Simulation summary

r²SCAN+rVV10 predicts that a 4-layer stack of H-MoTe2 in AbA BcB AbA BcB stacking (anions in capital letters, lowest plane first, gate-doped equally from both sides, carrier distribution at 300 K, atoms not allowed to move) (remark: not checked against measurements) has a fraction of carriers in layer 3 from the bottom at an electron density of 1×10¹³ cm⁻² of 0.35, a fraction of carriers in layer 4 from the bottom at an electron density of 1×10¹³ cm⁻² of 0.16, a fraction of carriers in layer 1 from the bottom at an electron density of 3×10¹³ cm⁻² of 0.32, a fraction of carriers in layer 2 from the bottom at an electron density of 3×10¹³ cm⁻² of 0.18, a fraction of carriers in layer 3 from the bottom at an electron density of 3×10¹³ cm⁻² of 0.25 and a fraction of carriers in layer 4 from the bottom at an electron density of 3×10¹³ cm⁻² of 0.25.
rev-vdW-DF2 with spin-orbit coupling predicts that a 4-layer stack of WS2 in AbA BcB AbA BcB stacking (sites lettered from the bottom, anions in capitals, doped by two symmetric gates, carriers at 300 K, atoms held fixed) (remark: not checked against measurements) has a fraction of carriers in layer 3 from the bottom at an electron density of 1×10¹³ cm⁻² of 0.37, a fraction of carriers in layer 4 from the bottom at an electron density of 1×10¹³ cm⁻² of 0.16, a fraction of carriers in layer 1 from the bottom at an electron density of 3×10¹³ cm⁻² of 0.27, a fraction of carriers in layer 2 from the bottom at an electron density of 3×10¹³ cm⁻² of 0.22, a fraction of carriers in layer 3 from the bottom at an electron density of 3×10¹³ cm⁻² of 0.30 and a fraction of carriers in layer 4 from the bottom at an electron density of 3×10¹³ cm⁻² of 0.21.